Calculated properties

LaZrBi (space group P4/nmm) by WC -> D(E) averaged from about 0.4 eV below to about 0.4 eV above E_F 1.028 states/eV per atom